Within r2SCAN, intermetallic Ta8CuAu3 (P4/mmm) is found to have a density ρ of 16.68 g/cm³, an energy relative to the most stable decomposition products of 221 meV per atom, a cohesive energy per atom of 6.38 eV per atom and a Fermi-level density of states of 1.06 per eV per atom.
Within r2SCAN, YPt5Si (P4/mmm) is found to have a density ρ of 15.74 g/cm³, an energy relative to the most stable decomposition products of -24 meV per atom, a cohesive energy per atom of 6.29 eV per atom and a Fermi-level density of states of 0.22 per eV per atom.
Within r²SCAN+rVV10, MgCd2Te3 (P42/mnm) is found to have a density ρ of 4.88 g/cm³ and a cohesive energy per atom of 2.63 eV per atom.
Within r2SCAN, Sc3Si2 (P63mc) is found to have a density ρ of 3.26 g/cm³, an energy relative to the most stable decomposition products of 49 meV per atom, a cohesive energy per atom of 5.06 eV per atom and a Fermi-level density of states of 0.63 per eV per atom.
Within r2SCAN, barium tin nitride (BaSnN2) (P4/nmm) is found to have a density ρ of 6.59 g/cm³, an energy relative to the most stable decomposition products of 163 meV per atom and a cohesive energy per atom of 4.08 eV per atom.
Within r2SCAN, silver bismuth tantalum oxide (AgBi11Ta4O28) (P1) is found to have a density ρ of 9.09 g/cm³, an energy relative to the most stable decomposition products of 22 meV per atom and a cohesive energy per atom of 5.00 eV per atom.
As measured, Y2O3 (Ia-3) has a density of 5.03 g/cm³ (bcc) and a cohesive energy of 6.92 eV per atom. cubic Y2O3 was studied in r2SCAN, where its density ρ equals 5.02 g/cm³, its energy relative to the most stable decomposition products equals -552 meV per atom and its cohesive energy per atom equals 7.22 eV per atom.
Within r2SCAN, potassium radium barium oxide (K2Ra2BaO4) (C2/m) is found to have a density ρ of 5.59 g/cm³, an energy relative to the most stable decomposition products of 16 meV per atom and a cohesive energy per atom of 4.11 eV per atom.
strontium cobalt ruthenium oxide (Sr2CoRuO6) (P4/mbm) was studied in r2SCAN, where its density ρ equals 6.08 g/cm³, its energy relative to the most stable decomposition products equals 24 meV per atom, its cohesive energy per atom equals 5.23 eV per atom and its Fermi-level density of states equals 0.20 per eV per atom.
Within HSEsol, Ge5SeS4 (C2/m) is found to have a density ρ of 4.85 g/cm³ and an energy relative to the most stable decomposition products of 119 meV per atom.
Within r2SCAN, barium niobium oxide (Ba7Nb6O21) (R-3m) is found to have a density ρ of 6.37 g/cm³, an energy relative to the most stable decomposition products of -2 meV per atom, a cohesive energy per atom of 6.49 eV per atom and a Fermi-level density of states of 0.12 per eV per atom.
Within r2SCAN, Sc2TaC2Br (P-6m2) is found to have a density ρ of 7.15 g/cm³, a cohesive energy per atom of 6.49 eV per atom and a Fermi-level density of states of 0.098 per eV per atom.
strontium tin selenide (Sr2SnSe3) (P-3m1) was studied in r2SCAN, where its density ρ equals 4.90 g/cm³, its energy relative to the most stable decomposition products equals 48 meV per atom and its cohesive energy per atom equals 4.09 eV per atom.
Within r2SCAN, NiGeP (P21/c) is found to have a density ρ of 6.23 g/cm³, an energy relative to the most stable decomposition products of 47 meV per atom, a cohesive energy per atom of 4.25 eV per atom and a Fermi-level density of states of 0.13 per eV per atom.
T2-MgAl2C2 (P-3m1) was studied in PBEsol, where its density ρ equals 2.98 g/cm³.
TiV2O4 (Cmmm) was studied in r2SCAN, where its density ρ equals 4.76 g/cm³, its energy relative to the most stable decomposition products equals 55 meV per atom and its cohesive energy per atom equals 6.35 eV per atom.
In experiments on CuTe (orthorhombic, Pmmn), the density is 7.09 g/cm³ (298 K). CuTe (P3m1) was studied in r²SCAN+D4, where its density ρ equals 6.68 g/cm³, its energy relative to the most stable decomposition products equals 29 meV per atom and its Fermi-level density of states equals 0.48 per eV per atom.
Within r2SCAN, titanium vanadium carbide (TiVC) (R-3m) is found to have a density ρ of 5.15 g/cm³, an energy relative to the most stable decomposition products of 94 meV per atom, a cohesive energy per atom of 6.26 eV per atom and a Fermi-level density of states of 0.57 per eV per atom.
Within r2SCAN, Na2Zr9C6O6 (C2/m) is found to have a density ρ of 5.59 g/cm³, a cohesive energy per atom of 7.04 eV per atom and a Fermi-level density of states of 0.11 per eV per atom.
intermetallic Fe5Co6Al (Immm) was studied in r2SCAN, where its density ρ equals 7.97 g/cm³, its energy relative to the most stable decomposition products equals 1 meV per atom, its cohesive energy per atom equals 4.89 eV per atom and its Fermi-level density of states equals 0.19 per eV per atom.
As measured, Hg4GeS6 (Cc) has a density of 6.9 g/cm³ (low-temperature monoclinic). Hg4GeS6 (Cc) was studied in r²SCAN+rVV10, where its density ρ equals 6.82 g/cm³, its energy relative to the most stable decomposition products equals 18 meV per atom and its cohesive energy per atom equals 2.58 eV per atom.
CaGe (Pnma) was studied in r2SCAN, where its density ρ equals 3.81 g/cm³, its energy relative to the most stable decomposition products equals 16 meV per atom, its cohesive energy per atom equals 3.73 eV per atom and its Fermi-level density of states equals 0.31 per eV per atom.
Experimentally, BN (F-43m) has a density of 3.48 g/cm³ (cubic, zincblende, theoretical density) and a cohesive energy of 6.5 eV per atom (cubic, corrected for zero-point energy). Within r2SCAN, BN (F-43m) is found to have a density ρ of 3.50 g/cm³ and a cohesive energy per atom of 6.77 eV per atom.
Within r²SCAN+rVV10, silver beryllium aluminum oxide (AgBe2AlO4) (P-3m1) is found to have a density ρ of 5.12 g/cm³, an energy relative to the most stable decomposition products of 14 meV per atom and a cohesive energy per atom of 5.87 eV per atom.
Within LDA, Rb2Te3 (Immm) is found to have a density ρ of 5.05 g/cm³ and an energy relative to the most stable decomposition products of -37 meV per atom.
calcium gadolinium gold oxide (Ca8Gd15AuO32) (R-3m) was studied in HSE06, where its density ρ equals 6.15 g/cm³ and its energy relative to the most stable decomposition products equals 100 meV per atom.
yttrium scandium lead nitride (YSc2PbN) (P4/mmm) was studied in r2SCAN, where its density ρ equals 6.83 g/cm³, its cohesive energy per atom equals 5.10 eV per atom and its Fermi-level density of states equals 0.689 per eV per atom.
Within r2SCAN, CaLu14W8TcO48 (P1) is found to have a density ρ of 9.35 g/cm³, an energy relative to the most stable decomposition products of 23 meV per atom, a cohesive energy per atom of 6.89 eV per atom and a Fermi-level density of states of 0.00 per eV per atom.
Within r²SCAN+D4, Sb4PoTe2 (R-3m) is found to have a density ρ of 6.95 g/cm³ and a Fermi-level density of states of 0.039 per eV per atom.
cubic sodium tungsten bronze Na3W4O12 (Im-3) was studied in r2SCAN, where its density ρ equals 7.33 g/cm³, its energy relative to the most stable decomposition products equals -2 meV per atom, its cohesive energy per atom equals 5.97 eV per atom and its Fermi-level density of states equals 0.17 per eV per atom.
Within r2SCAN, intermetallic MgNiIn (F-43m) is found to have a density ρ of 5.78 g/cm³, an energy relative to the most stable decomposition products of 116 meV per atom, a cohesive energy per atom of 3.02 eV per atom and a Fermi-level density of states of 0.53 per eV per atom.
Zn5SeS4 (I-4m2) was studied in r2SCAN, where its density ρ equals 4.40 g/cm³, its energy relative to the most stable decomposition products equals 6 meV per atom and its cohesive energy per atom equals 3.12 eV per atom.